Calculated properties

Cd3Hg2Te5 in Cm, neutral Cd-on-Hg antisite, 30-atom cell | HSE06 | mean outward shift of the defect site's first shell of neighbours: -0.001 Å | largest shift of a host atom: 0.004 Å
MgPrNi4 in F-43m, neutral Mg vacancy, 24-atom cell | PBEsol | mean outward shift of the defect site's first shell of neighbours: -0.024 Å | largest shift of a host atom: 0.330 Å